| crystal | symmetry | system | functional | remark | result |
|---|---|---|---|---|---|
| zinc-blende GaAs | F-43m | interstitial Ni, neutral, 1e20 defects/cm³, 300 K, relaxation-time approximation | HSE06 (partly with r2SCAN force constants) + T-matrix and Boltzmann transport | the same calculation in r2SCAN missed its lab check | 50% accumulation frequency of the lattice thermal conductivity 1.4 THz; phonon mean free path at 50% cumulative thermal conductivity 260 nm |
| isolated Ti adatom on the bare RuO2(110) surface | - | not restricted to non-reactive adsorption | RPBE | the same calculation in r2SCAN+rVV10 missed its lab check; it reacts with the surface, and a lower structure may well be missing; the slab's magnetism may be an artefact | E_bind vs. free atom (> 0 if bound) 7.58 eV |
| β-Si3N4(0001) with NH2 and NH coverages of 6.0 and 6.0 nm⁻² | - | band of the twist of NH2 bonded to Hf and Si (mixed with the wag of NH2 bonded to Hf and Si; 2 modes per cell) at the reacting site before the step N-HfCl3* + NH3 → N-HfCl2(NH2)* + HCl (earlier: HfCl4 binds at N-H and loses Cl as HCl), in-plane cell area of 1.5 nm² | GGA-PBEsol | such values missed their lab check in r2SCAN+rVV10 | harmonic band position averaged over modes with intensities as weights 945 1/cm |
| atomic H on mono-Cl-terminated Ge(111) | - | at an adsorbate coverage of 0.80 per square nanometre | r2SCAN+rVV10 | distant slab atoms move, so it may depend on the cell's size; at best metastable, as a reacted form is lower in r2SCAN+rVV10 | sum of the net atomic Bader charges over the adsorbate -0.26 e; ΔE_vac on adsorption 0.00 eV; adsorbate spin magnetic moment from Hirshfeld partitioning (absolute value) 0.04 μB |
| InGaZnO4 quenched into the amorphous state at 270 K ps⁻¹ | - | O atom (neighbours Ga at 1.78 Å (which has 4 O), Ga at 1.79 Å (4 O); 3.39 Å from the defect) at interstitial H (charge -1; as H on metal; nearest metals Zn at 1.6 Å, Zn at 1.8 Å, In at 2.7 Å, Zn at 3.2 Å and Zn at 3.6 Å) | r²SCAN | such values missed their lab check; a learned potential made the glass; the structure isn't a minimum in HSE06; usually not the lowest form at this charge | electric quadrupole coupling constant C_Q of the O-17 nucleus -5.68 MHz; quadrupolar asymmetry parameter ηQ 0.48 |
| carbon (C) | Fd-3m | Li_i, defect charge -1, concentration 1e20 cm⁻³, carrier-phonon scattering not included | HSE06 (partly with r2SCAN force constants) + T-matrix and Boltzmann transport | the same calculation in r2SCAN missed its lab check on dopants that give free carriers; from a small supercell, whose images affect the defect strongly | lattice thermal conductivity κL at 300 K with the defect modeled as a massless force-constant perturbation 1040 W/m-K |
| gas-phase dipolar dissociation e⁻ + CH2NH2 → NH2⁻ + CH2⁺ + e⁻ | - | parent molecule: aminomethyl radical | B2GP-PLYP-D3(BJ)//ωB97X-D3(BJ) | not checked against measurements | reaction threshold energy from thermochemistry at 0 K 13.91 eV |
| hydroxylated monoclinic HfO2(-111), with 2.3 terminal OH and 2.3 bridging OH per nm² | - | Ru atom (in C5H5Ru; bonded to 5 C, and to 3 O and Hf of the surface) of the adsorbed product of the step O-H* + RuCp2 → O-Ru(C5H5)* + CpH, coverage 0.76 per nm² | PBEsol ΔSCF on r2SCAN+rVV10 geometries | its lab check passed, but had no case like this; its calibration, in a metal, may not carry over; the product may have lower forms; less sure for a transition metal in a compound | Ru 3d5/2 BE (vs. E_vac of the adsorbate-free surface, one-point calibration to experiment) 285.78 eV |